Computed values

6H-perovskite Ba3O9Ru2Zn by r2SCAN → axial strain εa (%) at a volume strain of 1% 0.34, axial strain εc (%) at a volume strain of 1% 0.33
AgSe2Tb (I41md) by r2SCAN → axial strain εa (%) at a volume strain of 1% 0.14, axial strain εc (%) at a volume strain of 1% 0.72
Fe3Mn3Si2 (R3m) by r2SCAN → axial strain εa (%) at a volume strain of 1% 0.32, axial strain εc (%) at a volume strain of 1% 0.36
AlMnS7Y3 (P63) by r2SCAN → axial strain εa (%) at a volume strain of 1% 0.33, axial strain εc (%) at a volume strain of 1% 0.33
chalcopyrite ZnSiAs2 (I-42d) by r2SCAN → axial strain εa (%) at a volume strain of 1% 0.34, axial strain εc (%) at a volume strain of 1% 0.32
hexagonal Si2V by r2SCAN → axial strain εa (%) at a volume strain of 1% 0.36, axial strain εc (%) at a volume strain of 1% 0.28
Au2Sr3 (R-3) by r2SCAN → axial strain εa (%) at a volume strain of 1% 0.43, axial strain εc (%) at a volume strain of 1% 0.15
marcasite-type As2Ru by r2SCAN → axial strain εa (%) at a volume strain of 1% 0.24, relative change in lattice constant b (%) for a volume expansion of 1% 0.29, axial strain εc (%) at a volume strain of 1% 0.46
BaV4O9 (P2/c) by r2SCAN+U → axial strain εa (%) at a volume strain of 1% 0.62, relative change in lattice constant b (%) for a volume expansion of 1% 0.16, axial strain εc (%) at a volume strain of 1% 0.11
As2Ge3Se6 (R-3m) by r2SCAN+rVV10 → axial strain εa (%) at a volume strain of 1% 0.19, axial strain εc (%) at a volume strain of 1% 0.61
GeSiO4 (I-4) by r2SCAN → axial strain εa (%) at a volume strain of 1% 0.45, axial strain εc (%) at a volume strain of 1% 0.10
6H-ZnSe (P63mc) by r2SCAN → axial strain εa (%) at a volume strain of 1% 0.34, axial strain εc (%) at a volume strain of 1% 0.32
Ga2Mn2S5 (P-3m1) by r2SCAN+rVV10 → axial strain εa (%) at a volume strain of 1% 0.21, axial strain εc (%) at a volume strain of 1% 0.59
MgSeTeZn (R3m) by r2SCAN+rVV10 → axial strain εa (%) at a volume strain of 1% 0.32, axial strain εc (%) at a volume strain of 1% 0.36
Ge3Mg2O8 (C2/m) by r2SCAN → axial strain εa (%) at a volume strain of 1% 0.39, relative change in lattice constant b (%) for a volume expansion of 1% 0.28, axial strain εc (%) at a volume strain of 1% 0.28
C5Ta2Zr3 (R-3m) by r2SCAN → axial strain εa (%) at a volume strain of 1% 0.34, axial strain εc (%) at a volume strain of 1% 0.33
BiCrO6Te (P-31c) by r2SCAN+U → axial strain εa (%) at a volume strain of 1% 0.22, axial strain εc (%) at a volume strain of 1% 0.56
S3Sb4Se3 (P21/m) by r2SCAN+rVV10 → axial strain εa (%) at a volume strain of 1% 0.31, relative change in lattice constant b (%) for a volume expansion of 1% 0.07, axial strain εc (%) at a volume strain of 1% 0.62
NbSb2 (C2/m) by r2SCAN → axial strain εa (%) at a volume strain of 1% 0.27, relative change in lattice constant b (%) for a volume expansion of 1% 0.42, axial strain εc (%) at a volume strain of 1% 0.33
CuAu-ordered AsGa2P by r2SCAN → axial strain εa (%) at a volume strain of 1% 0.34, axial strain εc (%) at a volume strain of 1% 0.33
LaPdTl (P-62m) by r2SCAN → axial strain εa (%) at a volume strain of 1% 0.31, axial strain εc (%) at a volume strain of 1% 0.38
AlGaO4Zn (Imma) by r2SCAN → axial strain εa (%) at a volume strain of 1% 0.36, relative change in lattice constant b (%) for a volume expansion of 1% 0.32, axial strain εc (%) at a volume strain of 1% 0.32
Cu2LaMg (P63/mmc) by r2SCAN → axial strain εa (%) at a volume strain of 1% 0.20, axial strain εc (%) at a volume strain of 1% 0.59
In7GaO12 (C2/c) by r2SCAN → axial strain εa (%) at a volume strain of 1% 0.32, relative change in lattice constant b (%) for a volume expansion of 1% 0.33, axial strain εc (%) at a volume strain of 1% 0.34